Simulation summary

With r2SCAN-L, we obtain for a Ge dopant on an Al site in AlBiB2O6 (C2, monoclinic) (on 1 of 4 sublattice sites) a net magnetic moment of the simulation cell (spin only) of 1 Bohr magnetons and a largest local spin magnetic moment μ_spin of 0.379 Bohr magnetons.
Calculations on a Nb dopant on a Se site (site 1 of 2) in β-SeO2 (Pmc21, orthorhombic) (on 1 of 8 sublattice sites) with rVV10 yield a net magnetic moment of the simulation cell (spin only) of 1 Bohr magnetons and a largest local spin magnetic moment μ_spin of 0.400 Bohr magnetons.
Calculations on a vanadium dopant on a Ga site (site 2 of 2) in γ-GaSe (doped with 12.5% vanadium) with SCAN+rVV10 yield a net magnetic moment of the simulation cell (spin only) of 2 Bohr magnetons and a largest local spin magnetic moment μ_spin of 2.006 Bohr magnetons.
Calculations on Hg substituting for Na in Na2ZnSn2S6 (Fdd2) (1 in 8) with r²SCAN yield a net magnetic moment of the simulation cell (spin only) of 1 Bohr magnetons and a largest local spin magnetic moment μ_spin of 0.320 Bohr magnetons.
With LDA, we obtain for a Ta dopant on a Zr site in ZrBr2I2 (P-1, triclinic) (on 1 of 6 sublattice sites) a net magnetic moment of the simulation cell (spin only) of 1 Bohr magnetons and a largest local spin magnetic moment μ_spin of 0.595 Bohr magnetons.
Calculations on the neutral Pd vacancy in PdCaO3 (P6322, hexagonal) (simulation box of 30 atoms) with PBEsol (remark: doubtful) yield a net magnetic moment of the simulation cell (spin only) of 0.420 Bohr magnetons and a largest local spin magnetic moment μ_spin of 0.050 Bohr magnetons.
Calculations on W substituting for Cu (site 2 of 2) in Cu2ZnGeTe4 (I-4) (1 in 8) with PBEsol (remark: doubtful) yield a net magnetic moment of the simulation cell (spin only) of 0.998 Bohr magnetons.
Calculations on a Mo dopant on a Si site in CuSiO3 (Pmma, orthorhombic) (on 1 of 8 sublattice sites) with r²SCAN (remark: not the ground state) yield a net magnetic moment of the simulation cell (spin only) of 7.954 Bohr magnetons and a largest local spin magnetic moment μ_spin of 0.717 Bohr magnetons.
Calculations on a Si dopant on a Sb site in stibioclaudetite (SbAsO3) (on 1 of 8 sublattice sites) with r2SCAN+rVV10 yield a net magnetic moment of the simulation cell (spin only) of 1 Bohr magnetons and a largest local spin magnetic moment μ_spin of 0.142 Bohr magnetons.
With PBEsol, we obtain for the neutral H vacancy in RbCsHOCl (Cm, monoclinic) (simulation box of 30 atoms) a net magnetic moment of the simulation cell (spin only) of 1 Bohr magnetons and a largest local spin magnetic moment μ_spin of 0.911 Bohr magnetons.
With optB88-vdW, we obtain for a Sb dopant on a S site in InHS (P-1, triclinic) (on 1 of 8 sublattice sites) a net magnetic moment of the simulation cell (spin only) of 0.999 Bohr magnetons and a largest local spin magnetic moment μ_spin of 0.159 Bohr magnetons.
Calculations on a Pb dopant on a Ta site (3-fold site) in hexagonal perovskite Ta4Ba5O15 (on 1 of 4 sublattice sites) with SOGGA yield a net magnetic moment of the simulation cell (spin only) of 1 Bohr magnetons and a largest local spin magnetic moment μ_spin of 0.282 Bohr magnetons.
With rVV10, we obtain for a Cr dopant on a Sb site (3-fold site) in stibnite Sb2S3 (Pnma, orthorhombic) (on 1 of 16 sublattice sites) a net magnetic moment of the simulation cell (spin only) of 3 Bohr magnetons and a largest local spin magnetic moment μ_spin of 2.730 Bohr magnetons.
With PBEsol, we obtain for the neutral Ag self-interstitial in BiCu2AgF8 (I422, tetragonal) (simulation box of 24 atoms) a net magnetic moment of the simulation cell (spin only) of 3 Bohr magnetons and a largest local spin magnetic moment μ_spin of 0.553 Bohr magnetons.
With SCAN0, we obtain for a Mo dopant on a vanadium site in V2MgSr3O9 (P-3m1, trigonal) (on 1 of 6 sublattice sites) a net magnetic moment of the simulation cell (spin only) of 1 Bohr magnetons and a largest local spin magnetic moment μ_spin of 0.902 Bohr magnetons.
With PBEsol, we obtain for Ir at a substitutional site in Fe (Fm-3m, cubic) (on 1 of 27 sublattice sites) (remark: doubtful: the cells may be in different spin or electronic states, so their differences needn't come from the stated change) a net magnetic moment of the simulation cell (spin only) of 5.239 Bohr magnetons.